When GaCl3 adsorbed on a full inhibitor layer of aniline (bound by aniline + OH* → C6H6N* + H2O; 4.2 per nm²), less one molecule per cell, on amorphous HfO2 with 6.7 OH per 100 Å² of surface (1.19 nm² surface unit cell) is calculated with r²SCAN+rVV10 (remark: not checked against measurements; one patch of a glass that a learned potential made), the E_ads of the molecule (negative = bound) is -1.19 eV.

When bis(cyclopentadienyl)nickel adsorbed on a full inhibitor layer of butanethiol (bound by BuSH → C4H9S* + ½ H2; 5.6 per nm²) on bare TiN(100) surface (1.78 nm² surface unit cell) is calculated with r²SCAN+rVV10 (remark: not checked against measurements; the reference layer relaxed to a lower form), the E_ads of the molecule (negative = bound) is -0.40 eV.

We ran rev-vdW-DF2//r²SCAN+rVV10 on tricarbonyl(trimethylenemethane)ruthenium adsorbed on (101) face of α-cristobalite (SiO2) bearing 4.9 single silanol groups per square nanometer (1.63 nm² surface unit cell) (remark: not checked against measurements) and found that its E_ads of the molecule (negative = bound) is -0.50 eV.

We ran rev-vdW-DF2//r²SCAN+rVV10 on H2O adsorbed on a full inhibitor layer of aniline (bound by aniline → C6H6N* + ½ H2; 2.7 per nm²) on bare W(110) slab (1.48 nm² surface unit cell) (remark: r2SCAN+rVV10 missed its lab check on layers' densities and losses) and found that its E_ads of the molecule (negative = bound) is -0.35 eV.